| crystal | space group | system | method | result |
|---|---|---|---|---|
| Co5 Mn1 Ni4 | No. 156 | -1.5% axial strain in the [1-100] direction | PBEsol | length of lattice vector a 2.427 Å; unit cell dimension c 19.91 Å; ρ_calc 9.455 g/cm^3; mean nearest-neighbour (NN) spacing 2.415 Å; distance from cobalt to the closest atom in its first coordination shell 2.368 Å; longest Co–neighbour distance in the first coordination sphere 2.466 Å |
| Hg2P3Cl | C2/c | -0.8% uniaxial strain along [100] | HSE06@PBE | calculated E_gap 1.7 eV |
| Al3 Ga3 O12 W1 | No. 146 | - | PBE | calculated minimum direct energy gap 3.126 eV |
| AlB3N2As2 | Pmm2 | at 4 GPa | PBEsol+SOC | calculated minimum direct energy gap 0.574 eV |
| trigonal Te | - | -0.8% axial strain in the [11-20] direction | PBE+D3(BJ) | frequency of the lowest Γ-point optical mode (negative values denote imaginary frequencies) 80.02 cm⁻¹ |
| Mo4 W1 | No. 87 | - | r²SCAN | density of electronic states g(E) within roughly 0.2 eV on either side of the Fermi level 0.521 states/eV per atom |
| SbTaP2I2 | P-6m2 | at 0.5 GPa | LDA | volume 26 Å³ per atom |
| Ge2 Ni3 Pd1 Si2 | No. 6 | under biaxial strain of +2.4% in the (100) plane, other dimensions fixed | PBEsol | mean nearest-neighbour (NN) spacing 2.352 Å; distance from silicon to the closest atom in its first coordination shell 2.314 Å; longest Si–neighbour distance in the first coordination sphere 2.891 Å |